DFT results

| formula | symmetry | system | method | remark | energy of formation [eV/atom] |
|---|---|---|---|---|---|
| ZrTiNb4Cd2 | P-4m2, no. 115 | 1 + 1 superlattice | r2SCAN-L | doubtful: it includes the strain energy of another functional's geometry | 0.13 |
| TaPtSe4 | P-3m1 | 2 + 2 superlattice | rev-vdW-DF2 | - | -0.55 |